DFT results

Compound & Symmetry & System & Functional & Result \\
\hline
NiSb$_{3}$ & Im-3, no. 204 & - & WC & density of states within about 0.4 eV of the Fermi energy 0.517 states/eV per atom \\
SnPtSe$_{4}$ & P-3m1, no. 164 & - & optB88-vdW & density of states within about 0.4 eV of the Fermi energy 0.222 states/eV per atom \\
CaF2-type CoSi$_{2}$ & - & Pt$_\text{Co}$, 1 of 8 replaced & rev-vdW-DF2 & density of states within about 0.4 eV of the Fermi energy 0.305 states/eV per atom \\
RuCuAl4 & I422 & neutral Ru vacancy, 24-atom cell & GGA-PBE & density of states within about 0.4 eV of the Fermi energy 0.437 states/eV per atom \\
SnWS$_{2}$TeSe & P3m1, no. 156 & neutral Te$_\text{Sn}$, 24-atom supercell & r²SCAN & density of states within about 0.4 eV of the Fermi energy 0.161 states/eV per atom \\
GeSb2Te4 & R-3m & - & GGA-PBE & density of states within about 0.4 eV of the Fermi energy 0.476 states/eV per atom \\
HfZr2VSe8 & C2/m & - & PBE+D3(BJ) & density of states within about 0.4 eV of the Fermi energy 0.394 states/eV per atom; DOS spin polarization near E$_{F}$ 61.72 %; maximum local spin moment 1.223 Bohr magnetons \\
Ti$_{2}$NbN$_{3}$ & Pmmm, no. 47 & - & LDA & density of states within about 0.4 eV of the Fermi energy 0.441 states/eV per atom \\
Ta2NbN3 & P-62m & - & GGA-PBE & density of states within about 0.4 eV of the Fermi energy 0.108 states/eV per atom \\
Ru$_{2}$CoNiAl$_{4}$ & R-3m, no. 166 & Mo$_\text{Ru}$, 1 of 8 replaced & r²SCAN & density of states within about 0.4 eV of the Fermi energy 0.338 states/eV per atom \\
D0c Pt$_{3}$Al & - & - & GGA-PBEsol & density of states within about 0.4 eV of the Fermi energy 0.510 states/eV per atom \\
ScNbC$_{2}$ & R-3m, no. 166 & biaxial ε$_{∥}$ = +1% in (0001) ∥ {111}_cubic & GGA-PBE & density of states within about 0.4 eV of the Fermi energy 0.175 states/eV per atom \\
GeSi$_{14}$C & P3m1, no. 156 & neutral V$_\text{Si}$ (site 3 of 14), 48-atom supercell & LDA & density of states within about 0.4 eV of the Fermi energy 0.140 states/eV per atom \\
InGaNAs & R3m, no. 160 & C$_\text{N}$, doped with 25% carbon & PBEsol+SOC & density of states within about 0.4 eV of the Fermi energy 0.242 states/eV per atom \\
HfZr & R-3m & - & GGA-PBE & density of states within about 0.4 eV of the Fermi energy 1.371 states/eV per atom \\
CV$_{2}$ & P-3m1, no. 164 & +2.25% biaxial strain in the (0001) plane & r²SCAN & density of states within about 0.4 eV of the Fermi energy 0.584 states/eV per atom \\
Ta$_{5}$V & P2/m, no. 10 & - & rSCAN & density of states within about 0.4 eV of the Fermi energy 1.308 states/eV per atom \\
NbW3Se3S5 & Pm & - & r²SCAN+D3(BJ) & density of states within about 0.4 eV of the Fermi energy 0.356 states/eV per atom \\
TiCo$_{2}$Be & Fm-3m, no. 225 & - & GGA-PBEsol & density of states within about 0.4 eV of the Fermi energy 0.312 states/eV per atom \\
diamond cubic Sn & - & - & r²SCAN+D3(BJ)-ATM & density of states within about 0.4 eV of the Fermi energy 0.056 states/eV per atom \\
Hf$_{2}$Ti$_{2}$NbC$_{5}$ & Imm2, no. 44 & - & GGA-PBE & density of states within about 0.4 eV of the Fermi energy 0.223 states/eV per atom \\
TaNbV$_{2}$O$_{8}$ & P-1, no. 2 & - & GGA-PBE & density of states within about 0.4 eV of the Fermi energy 0.393 states/eV per atom; DOS spin polarization near E$_{F}$ 88.58 %; maximum local spin moment 1.739 Bohr magnetons \\
Hf$_{2}$Ti$_{4}$C$_{3}$N$_{3}$ & C2, no. 5 & neutral V$_\text{C}$ (site 2 of 3), 36-atom supercell & r²SCAN & density of states within about 0.4 eV of the Fermi energy 0.293 states/eV per atom \\
Ge$_{2}$InSbTe$_{5}$ & P3m1, no. 156 & - & LDA & density of states within about 0.4 eV of the Fermi energy 0.317 states/eV per atom \\